Computed values

| Compound | Space group | Functional | Result |
|---|---|---|---|
| tetragonal Ca2 Ga4 Ir1 Ni3 | P-4m2 | r2SCAN | ħω_p (intraband, unscreened) 4.21 eV; minimum Drude plasma frequency over polarization directions 3.51 eV; energy of the lowest plasmon mode 13.83 eV; plasmonic figure of merit −ε′/ε″ at 633 nm 0.68; αs (opaque sample) 33 %; fraction of daylight transmitted by a 10-nm-thick film 30 % |
| rhombohedral Ba1 Ni12 P6 | R-3m | r2SCAN | ħω_p (intraband, unscreened) 2.20 eV; minimum Drude plasma frequency over polarization directions 2.12 eV; energy of the lowest plasmon mode 22.04 eV; αs (opaque sample) 47 %; fraction of daylight transmitted by a 10-nm-thick film 34 %; spectral width of the hyperbolic regime 0.00 eV |
| triclinic Bi3 In2 Mg2 | P-1 | r²SCAN+rVV10 | ħω_p (intraband, unscreened) 4.12 eV; minimum Drude plasma frequency over polarization directions 2.21 eV; energy of the lowest plasmon mode 11.62 eV; plasmonic figure of merit −ε′/ε″ at 633 nm 0.17; αs (opaque sample) 36 %; fraction of daylight transmitted by a 10-nm-thick film 19 % |
| orthorhombic Ga3 La2 Ni2 Zn1 | Cmmm | r2SCAN | ħω_p (intraband, unscreened) 3.70 eV; minimum Drude plasma frequency over polarization directions 2.82 eV; energy of the lowest plasmon mode 13.16 eV; plasmonic figure of merit −ε′/ε″ at 633 nm 0.11; αs (opaque sample) 44 %; fraction of daylight transmitted by a 10-nm-thick film 30 % |